Relaxed structures from a DFT study of F on O's site next to F on O's site in Si2N2O (Cmc21)

They can include metastable forms and reference structures, such as a clean host or a free molecule. Learned potentials proposed many of the starting structures, and made any amorphous part.

A periodic cell (F2N64O30Si64, charge -2), relaxed in DD-r2SCAN (31.1% exact exchange):
160
Lattice="-4.4162 -8.2106 -9.6588 4.4162 8.2106 -9.6588 13.2486 2.7369 0" pbc="T T T"
N 1.944 -0.672 -17.658
N 6.344 2.072 -17.672
N 11.294 2.067 -17.664
O 8.8 1.133 -17.051
O 13.272 3.851 -17.1
Si 1.602 0.83 -16.864
Si 7.214 0.834 -16.867
Si 10.381 0.838 -16.892
Si 11.7 3.559 -16.901
N 2.474 -2.09 -15.254
N 6.339 3.438 -15.256
N 2.065 0.678 -15.246
N 6.708 0.698 -15.246
N 10.81 0.678 -15.24
N 2.585 3.355 -15.211
N 11.318 3.404 -15.239
O 0.057 -1.067 -14.684
O 8.755 -1.004 -14.716
O 8.846 4.35 -14.708
Si 1.654 -0.806 -14.466
Si 7.152 -0.787 -14.462
Si 10.338 -0.798 -14.485
Si 11.727 1.913 -14.477
Si 5.723 1.966 -14.505
Si 7.27 4.644 -14.495
Si 10.417 4.645 -14.486
Si 3.284 1.714 -14.431
F 4.139 0.238 -14.009
N 2.501 -3.449 -12.84
N 6.238 -3.363 -12.791
N 2.036 -0.736 -12.798
N 6.757 -0.68 -12.825
N 10.735 -0.671 -12.824
N 2.62 2.029 -12.811
N 6.273 2.085 -12.842
N 11.309 2.053 -12.818
N 6.906 4.808 -12.83
N 10.822 4.789 -12.824
N 15.186 7.518 -12.824
O -0.017 -4.34 -12.324
O 8.775 1.111 -12.348
O 13.328 3.817 -12.331
O 4.422 3.971 -12.256
O 8.853 6.598 -12.318
Si -1.585 -4.64 -12.081
Si 1.556 -4.643 -12.087
Si 3.094 -1.963 -12.099
Si 1.676 0.788 -12.095
Si 7.18 0.819 -12.106
Si 10.344 0.833 -12.075
Si 2.872 3.547 -12.08
Si 11.755 3.547 -12.077
Si 5.974 3.578 -12.073
Si 7.28 6.306 -12.079
Si 10.421 6.287 -12.079
Si 5.54 -1.701 -11.994
F 4.732 -0.295 -11.427
N -1.953 -4.788 -10.418
N 1.921 -4.791 -10.421
N 6.905 -4.778 -10.412
N 2.557 -2.073 -10.425
N 6.252 -2.041 -10.392
N 1.96 0.672 -10.404
N 6.939 0.712 -10.4
N 10.739 0.684 -10.407
N 2.456 3.416 -10.416
N 6.384 3.427 -10.418
N 11.358 3.412 -10.411
N 10.785 6.149 -10.413
N 6.911 6.167 -10.413
N 11.296 8.89 -10.418
N 15.18 8.898 -10.42
O -0.015 -6.609 -9.919
O 4.419 -3.957 -9.856
O 0.026 -1.169 -9.901
O 8.805 -1.162 -9.897
O 8.854 4.345 -9.896
O 4.413 7.069 -9.887
O 13.24 7.098 -9.89
O 4.427 1.704 -9.818
Si -1.579 -6.288 -9.666
Si 1.548 -6.288 -9.67
Si 2.867 -3.569 -9.665
Si 5.973 -3.548 -9.665
Si 1.608 -0.847 -9.694
Si 7.228 -0.827 -9.688
Si 10.365 -0.828 -9.65
Si 2.85 1.925 -9.656
Si 6.005 1.929 -9.659
Si 11.708 1.897 -9.66
Si 10.423 4.644 -9.664
Si 7.285 4.66 -9.663
Si 5.977 7.396 -9.656
Si 11.677 7.401 -9.651
Si 14.81 7.399 -9.668
Si 16.095 10.141 -9.674
N -1.929 -6.152 -8.006
N 2.485 -3.407 -8.003
N 6.376 -3.412 -7.995
N 1.951 -0.681 -8.011
N 6.904 -0.669 -7.999
N 10.762 -0.698 -7.988
N 11.321 2.047 -7.995
N 2.452 2.071 -7.993
N 6.374 2.069 -7.991
N 6.882 4.797 -8.006
N 10.781 4.792 -8.002
N 11.295 7.542 -7.994
N 15.17 7.549 -7.999
O 0.003 -4.332 -7.536
O 4.432 -1.607 -7.464
O 8.847 1.139 -7.458
O 4.396 3.867 -7.452
O 13.241 3.855 -7.476
O 8.828 6.591 -7.509
Si 1.56 -4.634 -7.255
Si 1.559 0.813 -7.257
Si -1.549 -4.67 -7.21
Si 2.864 -1.912 -7.249
Si 6.001 -1.913 -7.248
Si 7.281 0.824 -7.245
Si 10.411 0.803 -7.23
Si 11.676 3.55 -7.23
Si 2.822 3.568 -7.239
Si 5.97 3.558 -7.245
Si 7.264 6.294 -7.247
Si 10.391 6.288 -7.243
N 2.492 -2.052 -5.582
N 6.38 -2.066 -5.582
N 10.797 0.648 -5.575
N 1.93 0.673 -5.59
N 6.896 0.667 -5.579
N 2.409 3.418 -5.581
N 6.341 3.398 -5.586
N 11.299 3.415 -5.569
N 10.754 6.14 -5.591
O 0 -1.132 -5.054
O 8.871 -1.149 -5.08
O 4.392 1.62 -5.076
O 8.823 4.318 -5.124
Si 10.466 -0.9 -4.842
Si 1.564 -0.825 -4.831
Si 7.31 -0.833 -4.836
Si 2.823 1.923 -4.834
Si 5.966 1.903 -4.834
Si 11.677 1.913 -4.819
Si 7.269 4.629 -4.84
Si 10.372 4.663 -4.789
N 1.94 -0.666 -3.167
N 6.918 -0.686 -3.172
N 6.325 2.044 -3.168
N 2.452 2.067 -3.171
N 11.295 2.079 -3.163
O 8.826 1.135 -2.652
O 13.21 3.884 -2.675
Si 1.521 0.833 -2.421
Si 7.264 0.822 -2.421
Si 10.398 0.819 -2.433
Si 11.615 3.635 -2.434
N 1.911 0.689 -0.759

A periodic cell (F2N64O30Si64, charge +2), relaxed in r2SCAN:
160
Lattice="-4.4423 -8.2515 -9.7119 4.4423 8.2515 -9.7119 13.327 2.7505 0" pbc="T T T"
N 1.936 -0.689 -17.75
N 6.37 2.069 -17.747
N 11.391 2.069 -17.745
O 8.881 1.175 -17.221
O 13.333 3.92 -17.225
Si 1.574 0.826 -17.025
Si 7.315 0.827 -17.023
Si 10.458 0.831 -16.991
Si 11.759 3.578 -16.989
N 2.518 -2.071 -15.32
N 1.976 0.671 -15.337
N 6.908 0.673 -15.336
N 10.83 0.683 -15.318
N 11.389 3.434 -15.317
N 2.505 3.45 -15.325
N 6.376 3.452 -15.322
O 0.008 -1.145 -14.801
O 8.878 -1.14 -14.803
F 4.442 1.631 -14.784
O 8.88 4.328 -14.819
Si 1.575 -0.844 -14.584
Si 7.31 -0.842 -14.584
Si 10.462 -0.827 -14.564
Si 11.752 1.924 -14.564
Si 2.703 1.969 -14.554
Si 6.179 1.97 -14.552
Si 7.326 4.704 -14.559
Si 10.454 4.67 -14.564
N 2.509 -3.447 -12.893
N 6.379 -3.447 -12.894
N 1.978 -0.668 -12.905
N 6.907 -0.667 -12.904
N 10.823 -0.685 -12.89
N 2.501 2.067 -12.887
N 6.381 2.068 -12.886
N 11.385 2.066 -12.891
N 6.944 4.823 -12.891
N 10.821 4.816 -12.891
N 15.262 7.571 -12.894
O 0.005 -4.327 -12.39
F 4.443 -1.627 -12.36
O 8.879 1.145 -12.403
O 4.44 3.893 -12.41
O 13.329 3.893 -12.408
O 8.884 6.664 -12.4
Si -1.568 -4.671 -12.139
Si 1.56 -4.702 -12.134
Si 2.708 -1.966 -12.118
Si 6.179 -1.967 -12.117
Si 1.557 0.834 -12.115
Si 7.324 0.834 -12.114
Si 10.459 0.826 -12.14
Si 2.871 3.601 -12.127
Si 6.009 3.603 -12.126
Si 11.748 3.578 -12.139
Si 7.318 6.341 -12.134
Si 10.452 6.329 -12.139
N -1.934 -4.815 -10.463
N 1.941 -4.821 -10.462
N 6.947 -4.824 -10.463
N 2.501 -2.063 -10.455
N 6.386 -2.066 -10.455
N 1.939 0.683 -10.458
N 6.94 0.681 -10.457
N 10.816 0.686 -10.466
N 2.504 3.435 -10.463
N 6.376 3.433 -10.462
N 11.398 3.435 -10.465
N 6.951 6.181 -10.462
N 10.814 6.182 -10.463
N 11.395 8.932 -10.461
N 15.261 8.933 -10.462
O 0 -6.665 -9.971
O 4.445 -3.892 -9.978
O 0.001 -1.17 -9.972
O 8.882 -1.165 -9.976
O 4.439 1.581 -9.98
O 8.885 4.324 -9.967
O 4.442 7.083 -9.966
O 13.326 7.079 -9.967
Si -1.568 -6.331 -9.721
Si 1.568 -6.34 -9.717
Si 2.876 -3.594 -9.703
Si 6.017 -3.598 -9.697
Si 1.555 -0.815 -9.687
Si 7.327 -0.817 -9.686
Si 10.454 -0.828 -9.718
Si 2.876 1.927 -9.701
Si 6.003 1.925 -9.702
Si 11.754 1.921 -9.714
Si 7.321 4.669 -9.709
Si 10.453 4.667 -9.714
Si 6.011 7.417 -9.717
Si 11.757 7.413 -9.718
Si 14.89 7.422 -9.706
Si 16.201 10.163 -9.705
N -1.926 -6.184 -8.037
N 2.508 -3.428 -8.036
N 6.385 -3.434 -8.034
N 1.939 -0.678 -8.028
N 6.949 -0.682 -8.027
N 10.811 -0.68 -8.04
N 2.509 2.071 -8.032
N 6.369 2.065 -8.032
N 11.394 2.066 -8.04
N 6.951 4.812 -8.034
N 10.818 4.814 -8.037
N 11.392 7.565 -8.038
N 15.256 7.57 -8.033
O -0.002 -4.331 -7.513
O 4.445 -1.59 -7.547
O 8.879 1.17 -7.541
O 4.438 3.925 -7.534
O 13.329 3.918 -7.545
O 8.885 6.675 -7.53
Si -1.577 -4.661 -7.306
Si 1.569 -4.662 -7.3
Si 2.879 -1.911 -7.279
Si 6.013 -1.921 -7.276
Si 1.569 0.84 -7.275
Si 7.313 0.835 -7.276
Si 10.448 0.838 -7.291
Si 2.87 3.586 -7.279
Si 6.003 3.58 -7.284
Si 11.763 3.579 -7.292
Si 7.318 6.324 -7.294
Si 10.452 6.325 -7.296
N 2.509 -2.056 -5.608
N 6.375 -2.069 -5.605
N 1.93 0.689 -5.602
N 6.95 0.682 -5.603
N 10.818 0.692 -5.615
N 2.498 3.434 -5.606
N 6.374 3.429 -5.607
N 11.4 3.434 -5.612
N 10.81 6.183 -5.609
O 0.002 -1.172 -5.109
O 8.885 -1.172 -5.112
O 4.438 1.587 -5.11
O 8.887 4.333 -5.083
Si 1.567 -0.821 -4.851
Si 7.312 -0.833 -4.853
Si 10.439 -0.798 -4.853
Si 2.871 1.923 -4.852
Si 6.006 1.911 -4.856
Si 11.764 1.919 -4.859
Si 7.313 4.656 -4.872
Si 10.46 4.658 -4.874
N 1.932 -0.681 -3.176
N 6.953 -0.689 -3.178
N 2.509 2.069 -3.176
N 6.378 2.058 -3.18
N 11.39 2.061 -3.184
O 8.884 1.167 -2.684
O 13.325 3.924 -2.681
Si 1.571 0.833 -2.426
Si 7.318 0.821 -2.427
Si 10.448 0.832 -2.421
Si 11.77 3.551 -2.421
N 1.932 0.684 -0.749

A periodic cell (F2N64O30Si64, charge -2), relaxed in r2SCAN:
160
Lattice="-4.4423 -8.2515 -9.7119 4.4423 8.2515 -9.7119 13.327 2.7505 0" pbc="T T T"
N 1.948 -0.678 -17.752
N 6.373 2.081 -17.765
N 11.369 2.076 -17.758
O 8.852 1.156 -17.152
O 13.351 3.888 -17.203
Si 1.611 0.835 -16.956
Si 7.258 0.84 -16.958
Si 10.441 0.844 -16.984
Si 11.772 3.579 -16.993
N 2.496 -2.1 -15.335
N 2.071 0.683 -15.326
N 6.754 0.703 -15.327
N 10.868 0.684 -15.321
N 2.604 3.375 -15.293
N 11.393 3.423 -15.319
N 6.37 3.458 -15.337
O 0.058 -1.089 -14.771
O 8.807 -1.024 -14.805
O 8.899 4.354 -14.796
Si 10.398 -0.803 -14.563
Si 11.798 1.922 -14.555
Si 5.754 1.973 -14.583
Si 7.315 4.666 -14.573
Si 10.477 4.667 -14.564
Si 1.663 -0.812 -14.544
Si 7.196 -0.793 -14.54
Si 3.306 1.724 -14.512
F 4.174 0.227 -14.096
N 2.521 -3.468 -12.908
N 6.271 -3.384 -12.861
N 2.044 -0.741 -12.866
N 6.804 -0.686 -12.892
N 10.791 -0.677 -12.892
N 2.642 2.038 -12.879
N 6.305 2.095 -12.909
N 11.382 2.062 -12.885
N 6.954 4.83 -12.897
N 10.879 4.812 -12.891
N 15.268 7.554 -12.892
O -0.018 -4.345 -12.399
O 8.827 1.132 -12.423
O 13.408 3.85 -12.407
O 8.906 6.647 -12.394
O 4.448 4.008 -12.331
Si 1.563 -4.664 -12.153
Si 3.116 -1.971 -12.164
Si 1.686 0.794 -12.16
Si 7.224 0.824 -12.172
Si -1.593 -4.662 -12.146
Si 5.571 -1.712 -12.061
Si 10.403 0.838 -12.14
Si 2.89 3.567 -12.145
Si 6.007 3.598 -12.138
Si 11.826 3.566 -12.142
Si 7.325 6.339 -12.145
Si 10.481 6.32 -12.144
F 4.75 -0.289 -11.495
N -1.958 -4.81 -10.472
N 1.926 -4.813 -10.475
N 6.953 -4.8 -10.466
N 2.578 -2.082 -10.479
N 1.966 0.677 -10.459
N 6.984 0.716 -10.455
N 10.797 0.689 -10.462
N 2.476 3.435 -10.47
N 6.415 3.446 -10.472
N 11.432 3.431 -10.465
N 6.959 6.199 -10.467
N 10.841 6.182 -10.467
N 11.371 8.937 -10.472
N 15.262 8.944 -10.474
N 6.284 -2.051 -10.446
O -0.015 -6.658 -9.983
O 0.026 -1.191 -9.964
O 8.856 -1.183 -9.962
O 8.906 4.35 -9.96
O 4.439 7.087 -9.95
O 13.318 7.116 -9.953
O 4.446 -3.994 -9.919
O 4.452 1.701 -9.876
Si -1.586 -6.321 -9.718
Si 1.555 -6.32 -9.722
Si 2.886 -3.589 -9.717
Si 6.007 -3.568 -9.717
Si 1.616 -0.852 -9.746
Si 7.272 -0.833 -9.74
Si 10.424 -0.834 -9.703
Si 2.867 1.934 -9.707
Si 6.039 1.938 -9.71
Si 11.78 1.905 -9.712
Si 7.33 4.681 -9.716
Si 10.483 4.666 -9.716
Si 6.01 7.431 -9.708
Si 11.748 7.436 -9.703
Si 14.895 7.435 -9.72
Si 16.192 10.189 -9.726
N 1.955 -0.686 -8.052
N -1.931 -6.185 -8.046
N 2.508 -3.426 -8.044
N 6.407 -3.431 -8.036
N 6.953 -0.674 -8.04
N 10.818 -0.702 -8.03
N 2.472 2.08 -8.034
N 6.405 2.077 -8.032
N 11.396 2.055 -8.037
N 6.931 4.818 -8.047
N 10.837 4.813 -8.043
N 11.369 7.578 -8.035
N 15.252 7.585 -8.039
O 0.002 -4.334 -7.585
O 8.88 6.642 -7.559
O 4.458 -1.597 -7.514
O 8.9 1.162 -7.508
O 4.422 3.903 -7.501
O 13.319 3.892 -7.527
Si 1.567 -4.655 -7.293
Si 2.883 -1.92 -7.288
Si 6.035 -1.921 -7.287
Si 1.565 0.818 -7.295
Si 7.326 0.829 -7.284
Si 10.47 0.809 -7.27
Si 2.841 3.587 -7.277
Si 6.004 3.577 -7.284
Si 11.747 3.569 -7.269
Si 7.308 6.326 -7.285
Si 10.45 6.321 -7.282
Si -1.557 -4.69 -7.249
N 2.515 -2.059 -5.61
N 6.409 -2.074 -5.609
N 1.933 0.679 -5.617
N 6.944 0.673 -5.607
N 10.852 0.653 -5.603
N 2.431 3.437 -5.608
N 6.371 3.417 -5.614
N 11.374 3.432 -5.598
N 10.809 6.171 -5.619
O 8.876 4.321 -5.159
O 0 -1.156 -5.091
O 8.922 -1.172 -5.116
O 4.418 1.611 -5.112
Si 10.525 -0.905 -4.868
Si 1.572 -0.831 -4.856
Si 7.354 -0.839 -4.861
Si 2.841 1.931 -4.859
Si 5.999 1.911 -4.859
Si 7.315 4.649 -4.864
Si 11.748 1.92 -4.845
Si 10.432 4.683 -4.814
N 1.945 -0.671 -3.181
N 6.966 -0.691 -3.186
N 2.475 2.075 -3.185
N 6.354 2.051 -3.182
N 11.371 2.086 -3.178
O 8.879 1.159 -2.675
O 13.29 3.92 -2.697
Si 1.529 0.839 -2.433
Si 7.309 0.828 -2.433
Si 10.458 0.825 -2.445
Si 11.687 3.653 -2.446
N 1.915 0.694 -0.76
